{"compound": "Mg2HgSeTe2", "space_group": "I-4m2", "system": "neutral Mg on the Hg site, under +2.4% of biaxial strain in the (001) plane (on the ordered crystal's own axes), 30-atom cell", "method": "PBEsol", "average nearest-neighbor outward relaxation at the defect site [angstrom]": -0.032, "largest displacement of a host atom [angstrom]": 0.032}
{"compound": "ordered Sb2Se1.5Te1.5", "space_group": "P1", "system": "neutral Sb vacancy defect (site 1 of 4), 30-atom cell", "method": "PBE+D3(BJ)", "average nearest-neighbor outward relaxation at the defect site [angstrom]": -0.064, "largest displacement of a host atom [angstrom]": 0.167}
{"compound": "HfSnSSe3", "space_group": "P3m1", "system": "neutral S on the Hf site, 24-atom cell", "method": "r2SCAN+D3(BJ)", "average nearest-neighbor outward relaxation at the defect site [angstrom]": -0.083, "largest displacement of a host atom [angstrom]": 0.112}
{"compound": "ordered Mg0.25Cd0.75Te", "space_group": "P3m1", "system": "neutral Te vacancy defect (site 2 of 4), 32-atom cell", "method": "PBE", "average nearest-neighbor outward relaxation at the defect site [angstrom]": -0.051, "largest displacement of a host atom [angstrom]": 1.382}